Computed values

r²SCAN molecular dynamics predicts that the recoil ejection of HfF from the surface of non-crystalline HfO2 bearing 6.7 OH nm⁻², then with F in place of OH at 5.0 nm⁻² (outward-normal kick to HfF (3× Hf-O, 2× Hf-F surface bonds, Hf at −1.91 Å relative to the highest atom), 1.19 nm² cell area, 0 K, one trajectory, 17.33 eV recoil, fragment comprising the kicked atoms and ligands that remained bound to them, less any that dissociated) (remark: a learned potential made the glass) has a fragment rise at 170.8 fs of 3.51 Å and a fragment rise at 218.8 fs of 4.01 Å.